Within r2SCAN meta-GGA, NdMnB4 (Pbam) (remark: 4f moments left out) is found to have a largest atomic moment of 2.55 μB, a magnetisation of 0.00 T, a size of the spin polarisation at Fermi level of 0.00 % and a lead of parallel spins over the best other order of -34 meV per magnetic atom. Within r2SCAN meta-GGA, ordered Ge₀.₂Si₀.₈C (#44) is found to have a bulk modulus of 220 GPa. GeK₃LiO₄ (#61) was studied in HSE06 hybrid DFT, where its calculated band gap equals 4.82 eV. STa (#187) was studied in r2SCAN meta-GGA, where its width of the clear window above the lowest plasmon equals 0.00 eV, its width of the hyperbolic range of photon energy equals 0.00 eV, its chroma C* equals 17, its lightness L* equals 62, its redness a* equals 12 and its yellowness b* equals -12. the BrF₅Sr(001) surface (#11) was studied in r2SCAN meta-GGA, where its surface energy equals 0.20 J/m2. LiInSi (P63mc) was studied in r²SCAN+rVV10, where its net moment equals 0.00 μB/atom. the Ni₃O₈Pd(112̄3) surface (#166) (NM calculation) was studied in r2SCAN meta-GGA, where its surface energy equals 1.73 J/m2. GaN (#185) was studied in r2SCAN meta-GGA, where its density equals 4.46 g/cm³, its energy above competing phases equals 288 meV/atom and its cohesive energy equals 4.18 eV/atom. In experiments on GaN (P63mc), the density is 6.1 g/cm³ (298 K) and the cohesive energy is 4.48 eV per atom (printed per chemical bond, four bonds per atom pair). the Be₂GeO₄(213̄1) surface (#148) was studied in r2SCAN meta-GGA, where its surface energy equals 1.33 J/m2. sillenite Bi₁₂O₂₀Ti (carriers: electrons) was studied in HSE06 without spin-orbit coupling, over all directions, where its mean electron mass equals 0.75 m_e. Au₆Ni (#166) was studied in r2SCAN meta-GGA, where its volume equals 16.7 Å³/atom. Se₂Sn (#164) was studied in HSE06 hybrid DFT, where its calculated least direct gap equals 1.86 eV, its density equals 5.23 g/cm³ and its energy above competing phases equals -58 meV/atom. In the lab, Se2Sn (P-3m1) shows a smallest direct gap of 1.62 eV (CdI2 type (C6), direct transition, optical absorption) and a density of 6.01 g/cm³ (trigonal). Within r²SCAN+rVV10, the (111) surface of Cd4SbP3 (Pc) is found to have a surface energy of 0.66 J/m2. Within DFT (PBEsol), Ca₂H₉LiNi₃ (#164) is found to have a phonon-limited resistivity at 300 K of 3.7 μΩ cm. the Ba₂MgO₆Ta(100) surface (#225) was studied in r²SCAN+rVV10, where its surface energy equals 1.22 J/m2. Within r²SCAN+rVV10, Bi₄Cd (#166) is found to have a lowest plasma frequency of any direction of 5.19 eV, a highest plasma frequency of any direction of 6.08 eV, a plasma frequency along a of 5.19 eV, a plasma frequency along b of 5.19 eV, a plasma frequency along c of 6.08 eV and a root-mean-square Fermi velocity of 9.30 10⁵ m/s.